First-principles data

Compound, Symmetry, Functional, Calculated band-gap energy [eV]
Ir1 P1 Se1, Pmn2₁, r²SCAN-L, 0.80